[harmonic transition-state theory on rev-vdW-DF2] dissociation of adsorbed HCOOH into adsorbed CHOH and O on CO-precovered Ir(111) (3.9 CO per nm²), 1.03 nm² cell (remark: this method missed its lab check on clean surfaces' barriers): log10 of the forward rate constant in s⁻¹ (200 °C) = 1.2, log10 of the forward rate constant in s⁻¹ (300 °C) = 3.2, log10 of the forward rate constant in s⁻¹ (400 °C) = 4.5, log10 of the backward rate constant in s⁻¹ (300 °C, per site at unit coverages) = 5.8, log10 of the reaction probability per collision from the gas (300 °C, if the layer doesn't block it) = -8.3
[harmonic transition-state theory on optB88-vdW//rev-vdW-DF2] Al(C2H5)2F(ads) → Al(C2H5)2(ads) + F(ads) on Al-terminated D023-ZrAl3(110) (remark: the same calculation in rev-vdW-DF2 missed its lab check on barriers; a reactant or product has no intact minimum): log10 of the forward rate constant in s⁻¹ (200 °C) = 8.3, log10 of the forward rate constant in s⁻¹ (300 °C) = 9.1, log10 of the forward rate constant in s⁻¹ (400 °C) = 9.7, log10 of the reaction probability per collision from the gas (300 °C) = 0.0
[harmonic transition-state theory on r2SCAN+rVV10//rev-vdW-DF2] reaction AlI3* → AlI2* + I* on Al-terminated θ-CuAl2(001) precovered with 2.2 Me-amd per nm², 1.83 nm² cell, Me-amd: N,N'-dimethylacetamidinate (remark: the same calculation in rev-vdW-DF2 missed its lab check on clean surfaces' barriers; the layer rearranges into a higher form than its reference, and a lower one may exist; the layer has a lower arrangement that the search missed; may be too fast, as any rise to the separated fragments isn't counted): log10 of the forward rate constant in s⁻¹ (200 °C) = 8.7, log10 of the forward rate constant in s⁻¹ (300 °C) = 9.3, log10 of the forward rate constant in s⁻¹ (400 °C) = 9.8
[harmonic transition-state theory on optB88-vdW//rev-vdW-DF2] reaction Al(N(CH3)2)(EtCp)* → Al(EtCp)* + N(CH3)2* on Al/Ru-terminated RuAl(110) (remark: the same calculation in rev-vdW-DF2 missed its lab check on barriers; an adsorbate's ring lies on the surface, and has nearly left its metal): log10 of the forward rate constant in s⁻¹ (200 °C) = 4.5, log10 of the forward rate constant in s⁻¹ (300 °C) = 6.1, log10 of the forward rate constant in s⁻¹ (400 °C) = 7.3
[harmonic transition-state theory on rev-vdW-DF2] reaction Hf(N(CH3)2)4(NH)* → Hf(HN(CH3)2)(N(CH3)2)3N* on Hf/N-terminated HfN(100) (remark: this method missed its lab check on barriers): log10 of the forward rate constant in s⁻¹ (200 °C) = -3.7, log10 of the forward rate constant in s⁻¹ (300 °C) = -1.0, log10 of the forward rate constant in s⁻¹ (400 °C) = 0.9, log10 of the backward rate constant in s⁻¹ (300 °C) = 6.1
[harmonic transition-state theory on r2SCAN+rVV10//rev-vdW-DF2] reaction Ru(CH3)Cp(CO)2* → Ru(CH3)Cp(CO)* + CO* on Ru(0001) precovered with 6.3 CH3 per nm², 1.59 nm² cell (remark: the same calculation in rev-vdW-DF2 missed its lab check on clean surfaces' barriers; the layer rearranges into a higher form than its reference, and a lower one may exist; the search may have missed a lower arrangement of the layer; may be too fast, as any rise to the separated fragments isn't counted): log10 of the forward rate constant in s⁻¹ (200 °C) = 9.0, log10 of the forward rate constant in s⁻¹ (300 °C) = 9.6, log10 of the forward rate constant in s⁻¹ (400 °C) = 10.1
[harmonic transition-state theory on optB88-vdW//rev-vdW-DF2] Al(CH3)Cl* → AlCl* + CH3* on the (110) face of RhAl, Al/Rh-terminated, with 5.9 Al(CH3) nm⁻² preadsorbed, 1.01 nm² cell (remark: the same calculation in rev-vdW-DF2 missed its lab check on clean surfaces' barriers; the layer rearranges into a higher form than its reference, and a lower one may exist; a lower path, on which other bonds change too, may exist; only an estimate, as no saddle converged): log10 of the forward rate constant in s⁻¹ (200 °C) = -25.3, log10 of the forward rate constant in s⁻¹ (300 °C) = -18.6, log10 of the forward rate constant in s⁻¹ (400 °C) = -14.0, log10 of the backward rate constant in s⁻¹ (300 °C, per site at unit coverages) = -7.4
[harmonic transition-state theory on optB88-vdW//rev-vdW-DF2] bond-breaking step MoOCl4* → MoOCl3* + Cl* on aluminum-precovered molybdenum (321), 5.4 Al nm⁻², 1.11 nm² cell (remark: the same calculation in rev-vdW-DF2 missed its lab check on clean surfaces' barriers; an adsorbed state may be short-lived; it may split as it lands; may be too fast, as any rise to the separated fragments isn't counted): log10 of the forward rate constant in s⁻¹ (200 °C) = 12.4, log10 of the forward rate constant in s⁻¹ (300 °C) = 12.5, log10 of the forward rate constant in s⁻¹ (400 °C) = 12.5
[harmonic transition-state theory on rev-vdW-DF2] SiH3-elimination step cyclo[CH(SiH3)CHCHCHCH]* → (Cp)* + SiH3* on a Mo/Si-terminated tetragonal MoSi2(110) slab (remark: this method missed its lab check on barriers; the barrier may be far too high, as the path may not begin at the reactant's lowest pose): log10 of the forward rate constant in s⁻¹ (200 °C) = 2.7, log10 of the forward rate constant in s⁻¹ (300 °C) = 4.6, log10 of the forward rate constant in s⁻¹ (400 °C) = 6.0, log10 of the backward rate constant in s⁻¹ (300 °C, per site at unit coverages) = 6.7, log10 of the reaction probability per collision from the gas (300 °C) = 0.0
[harmonic transition-state theory on optB88-vdW//rev-vdW-DF2] surface reaction Mo(PF3)3(ads) → Mo(PF3)2(ads) + PF3(ads) on Mo/N-terminated β-Mo2N(001) (remark: the same calculation in rev-vdW-DF2 missed its lab check on barriers; an earlier saddle may be higher; further bonds break past the saddle): log10 of the forward rate constant in s⁻¹ (200 °C) = 8.8, log10 of the forward rate constant in s⁻¹ (300 °C) = 9.4, log10 of the forward rate constant in s⁻¹ (400 °C) = 9.9, log10 of the backward rate constant in s⁻¹ (300 °C, per site at unit coverages) = 8.9
[harmonic transition-state theory on RPBE//rev-vdW-DF2] the reaction Rh(CH3C(O)CHC(CH2)O)(acac)* → Rh(acac)* + CH3C(O)CHC(CH2)O* on Rh(100), acac: acetylacetonate (remark: DFT didn't follow the whole path): log10 of the forward rate constant in s⁻¹ (200 °C) = 0.0, log10 of the forward rate constant in s⁻¹ (300 °C) = 2.4, log10 of the forward rate constant in s⁻¹ (400 °C) = 4.1, log10 of the backward rate constant in s⁻¹ (300 °C, per site at unit coverages) = 1.8
[harmonic transition-state theory on r2SCAN+rVV10//rev-vdW-DF2] detachment of the CH2CH2CHCHCH2CHCHCH ring from Pt(cyclo[CH2CH2CHCHCH2CHCHCH])(CH3)2* on Pt(111), with the ring and Pt(CH3)2 both remaining adsorbed (remark: the same calculation in rev-vdW-DF2 missed its lab check on barriers; an adsorbate's ring lies on the surface, and has nearly left its metal): log10 of the forward rate constant in s⁻¹ (200 °C) = 6.3, log10 of the forward rate constant in s⁻¹ (300 °C) = 7.7, log10 of the forward rate constant in s⁻¹ (400 °C) = 8.6
[harmonic transition-state theory on rev-vdW-DF2] reaction Ti(CH3)2Cp2* + H* → Ti(CH3)Cp2* + CH4* on Si-terminated C54-TiSi2(111) precovered with 13.2 H per nm², 1.82 nm² cell (remark: this method missed its lab check on clean surfaces' barriers; the surface itself rearranges; the layer rearranges into a lower form than its reference; the layer has a lower arrangement that the search missed; the search may have missed a lower arrangement of the layer; may include a further rebuilding of the surface; only an estimate, as no saddle converged; may be too fast, as any rise to the separated fragments isn't counted): log10 of the forward rate constant in s⁻¹ (200 °C, per site at unit coverages) = 1.7, log10 of the forward rate constant in s⁻¹ (300 °C, per site at unit coverages) = 3.7, log10 of the forward rate constant in s⁻¹ (400 °C, per site at unit coverages) = 5.0
[harmonic transition-state theory on RPBE//rev-vdW-DF2] the reaction HCO* → CH* + O* on Al-terminated Ni2Al3(10-11): log10 of the forward rate constant in s⁻¹ (200 °C) = 6.3, log10 of the forward rate constant in s⁻¹ (300 °C) = 7.6, log10 of the forward rate constant in s⁻¹ (400 °C) = 8.5, log10 of the backward rate constant in s⁻¹ (300 °C, per site at unit coverages) = -10.7
[harmonic transition-state theory on rev-vdW-DF2] reaction Ni(Me-amd)2* + H* → Ni(Me-amd)* + HMe-amd* on Al-terminated NiAl(100), HMe-amd: N,N'-dimethylacetamidine, Me-amd: N,N'-dimethylacetamidinate (remark: this method missed its lab check on barriers; a lower path, on which other bonds change too, may exist; the barrier may be far too high, as the path may not begin at the reactant's lowest pose): log10 of the forward rate constant in s⁻¹ (200 °C, per site at unit coverages) = -3.8, log10 of the forward rate constant in s⁻¹ (300 °C, per site at unit coverages) = -0.9, log10 of the forward rate constant in s⁻¹ (400 °C, per site at unit coverages) = 1.2, log10 of the backward rate constant in s⁻¹ (300 °C, per site at unit coverages) = -4.5
[harmonic transition-state theory on r2SCAN+rVV10//rev-vdW-DF2] the reaction Ni(iPr-dad)2* → Ni(iPr-dad)* + iPr-dad* on Ni/Si-terminated NiSi(111) precovered with 1.3 N(CH3)2 per nm², 1.54 nm² cell, iPr-dad: 1,4-diisopropyl-1,4-diazabutadiene (remark: the same calculation in rev-vdW-DF2 missed its lab check on clean surfaces' barriers; the barrier may be too high, as the path starts above the reactants' lowest state; DFT didn't follow the whole path; may be too fast, as any rise to the separated fragments isn't counted): log10 of the forward rate constant in s⁻¹ (200 °C) = 6.3, log10 of the forward rate constant in s⁻¹ (300 °C) = 7.2, log10 of the forward rate constant in s⁻¹ (400 °C) = 7.9
[harmonic transition-state theory on optB88-vdW//rev-vdW-DF2] reaction Co(tmeda)Cl2* → Co(tmeda)Cl* + Cl* on Si-terminated CoSi2(111) precovered with 6.1 I per nm², 1.49 nm² cell, tmeda: tetramethylethylenediamine (remark: the same calculation in rev-vdW-DF2 missed its lab check on clean surfaces' barriers; an adsorbed state may be short-lived; the layer rearranges into a higher form than its reference, and a lower one may exist; the search may have missed a lower arrangement of the layer; no saddle, and the path may rise further; may be too fast, as any rise to the separated fragments isn't counted): log10 of the forward rate constant in s⁻¹ (200 °C) = 3.4, log10 of the forward rate constant in s⁻¹ (300 °C) = 4.9, log10 of the forward rate constant in s⁻¹ (400 °C) = 6.0
[harmonic transition-state theory on optB88-vdW//rev-vdW-DF2] elementary step MoOI* + * → MoO* + I* on Mo5Si3(110) with Si termination (remark: the same calculation in rev-vdW-DF2 missed its lab check on barriers): log10 of the forward rate constant in s⁻¹ (200 °C) = -3.1, log10 of the forward rate constant in s⁻¹ (300 °C) = -0.2, log10 of the forward rate constant in s⁻¹ (400 °C) = 1.8, log10 of the backward rate constant in s⁻¹ (300 °C, per site at unit coverages) = 1.7
[harmonic transition-state theory on r2SCAN+rVV10//rev-vdW-DF2] the reaction Cu(hfac)(cod)* + O* → Cu(cyclo[CH2CH2CHCHCH2CHCHCH])(hfac)* + OH* on Cu(111), cod: 1,5-cyclooctadiene, hfac: hexafluoroacetylacetonate (remark: the same calculation in rev-vdW-DF2 missed its lab check on barriers; a lower minimum lies just before the saddle): log10 of the forward rate constant in s⁻¹ (200 °C, per site at unit coverages) = 9.5, log10 of the forward rate constant in s⁻¹ (300 °C, per site at unit coverages) = 10.0, log10 of the forward rate constant in s⁻¹ (400 °C, per site at unit coverages) = 10.5
[harmonic transition-state theory on RPBE//rev-vdW-DF2] SiH3CH3* ⟶ CH3* + SiH3* on Co/Si-terminated CoSi(100) with an acetylacetonate areal density of 2.6 per nm², 1.56 nm² cell, acac: acetylacetonate (remark: no saddle, and the path may rise further; the reactant is unbound in this method, so this means little): log10 of the forward rate constant in s⁻¹ (200 °C) = -5.1, log10 of the forward rate constant in s⁻¹ (300 °C) = -2.5, log10 of the forward rate constant in s⁻¹ (400 °C) = -0.6
[harmonic transition-state theory on RPBE//rev-vdW-DF2] SiICH3(ads) → SiCH3(ads) + I(ads) on Ti5Si3(0001) with mixed Si/Ti termination (remark: the program warned about an electronic state; the saddle is mainly another motion than the bond's breaking): log10 of the forward rate constant in s⁻¹ (200 °C) = 7.1, log10 of the forward rate constant in s⁻¹ (300 °C) = 8.1, log10 of the forward rate constant in s⁻¹ (400 °C) = 8.8, log10 of the backward rate constant in s⁻¹ (300 °C, per site at unit coverages) = -0.1
[harmonic transition-state theory on optB88-vdW//rev-vdW-DF2] reaction IrF2* + H* → IrF* + HF* on Si-terminated IrSi(011) (axes b < a < c) precovered with 10.2 F per nm², 1.57 nm² cell (remark: the same calculation in rev-vdW-DF2 missed its lab check on clean surfaces' barriers; the surface itself rearranges; the layer rearranges into a lower form than its reference; an adsorbed state may be short-lived; the layer has a lower arrangement that the search missed; the search may have missed a lower arrangement of the layer; may include a further rebuilding of the surface): log10 of the forward rate constant in s⁻¹ (200 °C, per site at unit coverages) = 5.3, log10 of the forward rate constant in s⁻¹ (300 °C, per site at unit coverages) = 6.7, log10 of the forward rate constant in s⁻¹ (400 °C, per site at unit coverages) = 7.6
[harmonic transition-state theory on rev-vdW-DF2] N(CH3)2(ads) → CH3NCH2(ads) + H(ads) on TaSi2(10-12) (Si termination, Si precoverage 11.8 nm⁻²), 1.53 nm² cell (remark: this method missed its lab check on clean surfaces' barriers): log10 of the forward rate constant in s⁻¹ (200 °C) = -0.7, log10 of the forward rate constant in s⁻¹ (300 °C) = 1.6, log10 of the forward rate constant in s⁻¹ (400 °C) = 3.3, log10 of the backward rate constant in s⁻¹ (300 °C, per site at unit coverages) = -0.5